First-principles data

| crystal | space group | case | theory | remark | result |
|---|---|---|---|---|---|
| RuAl | No. 221 | N_Al-derived rearranged defect | RPBE | not checked against measurements; a host atom left its site as it relaxed | formation energy relative to that of N's most stable site (extreme Ru-rich limit, where a native defect costs no energy) 1.42 eV; formation energy relative to that of N's most stable site (extreme Al-rich limit, where a native defect costs no energy) 2.46 eV; formation energy relative to that of N's most stable site (chemical potentials midway between their two extremes) 1.94 eV |
| Al2SiO5 on GaN(0001) | - | Ga atom (bonded to 4 N at 1.93 to 1.99 Å; 3.4 Å from the defect's centre; 4.2 Å into the GaN from the interface at the N face (000-1) of GaN) at interstitial H (charge +1; 5.4 Å into the GaN from the interface at the N face (000-1) of GaN) in a stack | PBEsol ΔSCF on HSE06 geometries | atoms' shifts narrowly missed their lab check; one small model of the interface | core-level Ga 2p binding-energy shift (relative to the mean line inside the GaN without the defect) 0.46 eV; initial-state part of the Ga 2p shift (relative to the mean line inside the GaN without the defect) 0.43 eV; final-state (screening) part of the Ga 2p shift (relative to the mean line inside the GaN without the defect) 0.03 eV |
| W | No. 229 | F randomly substituted for W, N_defects/N_sites = 6.0/100, static ions, directional average | r2SCAN + Kubo-Greenwood on PBEsol geometries | spin-orbit coupling, which is left out, would probably raise it; many defects may have changed form on relaxing | residual resistivity 74.7 μΩ cm; residual resistivity per defect concentration 12 μΩ cm per % of sites |
| water-induced Ge–O bond scission in aqueous Ge(OGeH3)2(OH)-OGeH3 (a molecular model of GeO2) | - | model with 3 extra explicit waters, reacting associatively in pure water | ωB97M-V/SMD//B3LYP-D4 | this method missed its lab check; the change with temperature is unreliable | Gibbs energy barrier at 80 °C (largest rise from the reactants or any minimum reached first) 78.6 kJ/mol; log10 of the Eyring rate per bond in s⁻¹ (80 °C, in pure water) 1.2; Gibbs energy barrier at 160 °C (largest rise from the reactants or any minimum reached first) 94.6 kJ/mol; log10 of the Eyring rate per bond in s⁻¹ (160 °C, in pure water) 1.6 |